Computed values

Calculations on a (001) slab of tetragonal Si2W (slab thickness = 3.9 Å) with PBEsol yield a density of states N(E) averaged over approximately E_F ± 0.2 eV of 1.097 states/eV per atom.
Calculations on a (110) slab of CoFeMnPt in P4mm, #99 (slab thickness = 4.0 Å) with PBEsol yield a density of states N(E) averaged over approximately E_F ± 0.2 eV of 0.651 states/eV per atom, a spin polarization near E_F of -22.54 % and a highest spin moment of any atom of 3.579 Bohr magnetons.
Calculations on a (11-20) film of AgCd (about 8 Å thick, with Zn for the outermost Ag) with PBEsol (remark: doubtful) yield a density of states N(E) averaged over approximately E_F ± 0.2 eV of 0.320 states/eV per atom.
With PBE+D3(BJ), we obtain for a 2D slab of BCGeV in R3m, #160 (thickness of 3 layers) a density of states N(E) averaged over approximately E_F ± 0.2 eV of 0.514 states/eV per atom.